CdCl2 [R-3m], sheet, 2 layers by LDA (remark: doubtful) => harmonic mean of the directional hole effective masses 1.047 m₀
ordered NaTa0.5Nb0.5O3 [C2] by GGA-PBE => harmonic mean of the directional hole effective masses 2.442 m₀
WMoSSe3 [Cm], sheet, 1 layer by PBE+D3(BJ) => harmonic mean of the directional hole effective masses 0.548 m₀
ZnF2 [P6222] by r²SCAN => harmonic mean of the directional hole effective masses 2.037 m₀
Ca2MgP2O8 [R-3m] by GGA-PBEsol (remark: doubtful) => harmonic mean of the directional hole effective masses 3.147 m₀
Pb3Sn3S3Te2Se [Cm] by r2SCAN+rVV10 (remark: doubtful) => harmonic mean of the directional hole effective masses 0.113 m₀
ordered MoS0.5Se1.5 [Cm], ultrathin sheet, N = 2 layers by PBE+D3(BJ) => harmonic mean of the directional hole effective masses 1.188 m₀
CdInAlO4 [R3m] by GGA-PBEsol => harmonic mean of the directional hole effective masses 2.438 m₀, G_VRH 38.11 GPa, E_VRH 106.3 GPa, single-crystal elastic constant C11 223.0 GPa, single-crystal elastic constant C12 125.3 GPa